Computed values

Ca2SiO4 in P2_12_12_1 by HSE06 -> theoretical minimum direct energy gap 6.17 eV
Ga2NbO5 in Pca2_1 by r2SCAN -> theoretical minimum direct energy gap 2.66 eV